GGA-PBE run on NiAs-type TiAs (space group P63/mmc, no. 194), (0001) in-plane biaxial strain of -0.8% finished: lowest optical-branch frequency at the BZ center (negative for an imaginary mode) = 183.7 cm-1
MACE-MPA-0 (machine-learned potential) run on AuPdIn8 (space group C222, no. 21) finished: lowest optical-branch frequency at the BZ center (negative for an imaginary mode) = 35.15 cm-1